First-principles data

Within ωB97M-V/SMD//B3LYP-D4, the HF-assisted hydrolysis of the B–F bond of [B(OH)3-F]⁻ in aqueous solution (3 additional explicit water molecules, 1 M etchant, dissociative pathway) (remark: this method missed its lab check; the change with temperature is unreliable) is found to have a Gibbs energy barrier at 80 °C (largest rise from the reactants or any minimum reached first) of 45.3 kJ/mol and a log10 of the Eyring rate per bond in s⁻¹ (80 °C, 1 mol/L of etchant) of 6.2.
Within rev-vdW-DF2, CO/Ru(10-15) (cell cross-section 1.35 nm^2) (remark: the surface itself rearranges) is found to have a mean adsorption energy per adsorbate (negative if bound) (16.2 per nm²) of -1.41 eV.
Within r2SCAN, Ru on Rh's site in Rh (Fm-3m) (remark: the same calculation in PBEsol missed its lab check) is found to have an isotropic principal value of the elastic dipole (positive if it expands the crystal) of -0.4 eV.
the (11-23) twin boundary in corundum Al2O3 was studied in HSE06 (remark: not checked against measurements), where its grain boundary energy equals 1.541 J/m².